First-principles data

Within DFT (r2SCAN), La5ZnSn2 in I4/mcm is found to have a number of 5s electrons per tin atom in filled states of 1.3, a DOS-weighted average of E − E_F over occupied Sn 5s states of -7.22 eV, a number of 5p electrons per tin atom in filled states of 2.8 and a DOS-weighted average of E − E_F over occupied Sn 5p states of -1.99 eV.